| compound | symmetry | theory | computed smallest direct gap [eV] |
|---|---|---|---|
| O6 S2 Sc6 Se1 | P-31m, No. 162 | r²SCAN50 | 5.662 |